DFT results

EAM (force field) run on intermetallic CoPtCu (space group No. 107) finished: shear modulus (Hill average) = 53.92 GPa, Young's modulus (Hill average) = 146.5 GPa, elastic constant C11 = 263.6 GPa, elastic constant C12 = 117.0 GPa, elastic constant C13 = 153.2 GPa, elastic constant C33 = 190.2 GPa
SevenNet-l3i5 (machine-learned potential) run on Sc2Co2N3Cl3 (space group P-6m2) (remark: not the ground state) finished: shear modulus (Hill average) = 19.24 GPa, Young's modulus (Hill average) = 53.88 GPa, elastic constant C11 = 215.3 GPa, elastic constant C12 = 169.9 GPa, elastic constant C13 = 34.80 GPa, elastic constant C33 = 80.63 GPa
PET-OMat-S (machine-learned potential) run on InBNAs (space group R3m) finished: shear modulus (Hill average) = 50.06 GPa, Young's modulus (Hill average) = 130.3 GPa, elastic constant C11 = 202.7 GPa, elastic constant C12 = 63.95 GPa, elastic constant C13 = 50.78 GPa, elastic constant C33 = 251.6 GPa
SevenNet-0 (machine-learned potential) run on Mg2CdCaSe4 (magnesium cadmium calcium selenide) (space group No. 8) finished: shear modulus (Hill average) = 12.93 GPa, Young's modulus (Hill average) = 35.13 GPa, Poisson's ratio (Hill average) = 0.358, longitudinal speed of sound in a polycrystal = 4.032 km/s, transverse speed of sound in a polycrystal = 1.894 km/s, elastic Debye temperature = 204.8 K
PET-OMAD-S (machine-learned potential) run on intermetallic Au3Zn (space group No. 221) finished: shear modulus (Hill average) = 23.44 GPa, Young's modulus (Hill average) = 66.86 GPa, elastic constant C11 = 175.0 GPa, elastic constant C12 = 139.2 GPa, elastic constant C44 = 28.07 GPa, Poisson's ratio (Hill average) = 0.426
PET-OMat-S (machine-learned potential) run on ordered CoP0.5As0.5 (space group No. 187) finished: shear modulus (Hill average) = 65.23 GPa, Young's modulus (Hill average) = 174.5 GPa, elastic constant C11 = 247.2 GPa, elastic constant C12 = 159.1 GPa, elastic constant C13 = 133.0 GPa, elastic constant C33 = 268.1 GPa
MACE-MPA-0+D3(BJ) (machine-learned potential) run on In2GaAlSe6 (indium gallium aluminum selenide) (space group No. 187) finished: shear modulus (Hill average) = 15.37 GPa, Young's modulus (Hill average) = 42.88 GPa, elastic constant C11 = 89.19 GPa, elastic constant C12 = 78.63 GPa, elastic constant C13 = 40.19 GPa, elastic constant C33 = 116.5 GPa
MACE-MPA-0 (machine-learned potential) run on ordered InSb0.75P0.25 (space group No. 215) finished: shear modulus (Hill average) = 17.89 GPa, Young's modulus (Hill average) = 47.28 GPa, elastic constant C11 = 57.99 GPa, elastic constant C12 = 37.27 GPa, elastic constant C44 = 25.78 GPa, Poisson's ratio (Hill average) = 0.322
DFT-PBEsol run on hexagonal-diamond Ge (remark: doubtful) finished: shear modulus (Hill average) = 48.26 GPa, Young's modulus (Hill average) = 116.7 GPa, elastic constant C11 = 141.3 GPa, elastic constant C12 = 38.46 GPa, elastic constant C13 = 22.10 GPa, elastic constant C33 = 152.4 GPa; vs experiment: Ge (Fd-3m): shear modulus = 54.8 GPa, Young's modulus = 138 GPa
SevenNet-l3i5 (machine-learned potential) run on Ga2PSb (space group P-4m2), on the lattice of Ga2AsSb finished: shear modulus (Hill average) = 27.78 GPa, Young's modulus (Hill average) = 67.52 GPa, elastic constant C11 = 79.70 GPa, elastic constant C12 = 18.01 GPa, elastic constant C13 = 24.54 GPa, elastic constant C33 = 63.06 GPa
PET-OMAD-S (machine-learned potential) run on Pb6S3SeTe2 (space group No. 12) finished: shear modulus (Hill average) = 22.66 GPa, Young's modulus (Hill average) = 58.62 GPa, Poisson's ratio (Hill average) = 0.294, longitudinal speed of sound in a polycrystal = 3.098 km/s, transverse speed of sound in a polycrystal = 1.674 km/s, elastic Debye temperature = 181.8 K
SevenNet-l3i5 (machine-learned potential) run on AgZn2GaS4 (silver zinc gallium sulfide) (space group No. 31) finished: shear modulus (Hill average) = 22.90 GPa, Young's modulus (Hill average) = 61.36 GPa, Poisson's ratio (Hill average) = 0.340, longitudinal speed of sound in a polycrystal = 4.694 km/s, transverse speed of sound in a polycrystal = 2.314 km/s, elastic Debye temperature = 279.5 K
DFT-PBEsol run on rock-salt PbSe finished: shear modulus (Hill average) = 30.40 GPa, Young's modulus (Hill average) = 76.76 GPa, elastic constant C11 = 138.6 GPa, elastic constant C12 = 11.55 GPa, elastic constant C44 = 17.64 GPa; vs experiment: shear modulus = 25.3 GPa (300 K, ultrasonic pulse-echo), Young's modulus = 65.2 GPa (300 K, ultrasonic pulse-echo), C11 = 124 GPa (300 K), C12 = 19 GPa (300 K), C44 = 15.9 GPa (rock salt, 298 K)
MACE-MPA-0 (machine-learned potential) run on CaPbNb2O6 (calcium lead niobium oxide) (space group No. 123) finished: shear modulus (Hill average) = 50.70 GPa, Young's modulus (Hill average) = 138.5 GPa, energy relative to the P4mm structure = 3.36 meV/atom, Poisson's ratio (Hill average) = 0.365, longitudinal speed of sound in a polycrystal = 6.057 km/s, transverse speed of sound in a polycrystal = 2.789 km/s
SevenNet-0 (machine-learned potential) run on MnZnSb2O7 (space group No. 5) (remark: doubtful: the cell is unstable against strain in DFT) finished: shear modulus (Hill average) = 23.62 GPa, Young's modulus (Hill average) = 63.54 GPa, Poisson's ratio (Hill average) = 0.345, longitudinal speed of sound in a polycrystal = 4.565 km/s, transverse speed of sound in a polycrystal = 2.220 km/s, elastic Debye temperature = 301.2 K
MACE-MPA-0 (machine-learned potential) run on CaSnTi2O6 (space group Amm2) finished: shear modulus (Hill average) = 44.37 GPa, Young's modulus (Hill average) = 111.7 GPa, Poisson's ratio (Hill average) = 0.259, longitudinal speed of sound in a polycrystal = 5.620 km/s, transverse speed of sound in a polycrystal = 3.205 km/s, elastic Debye temperature = 445.6 K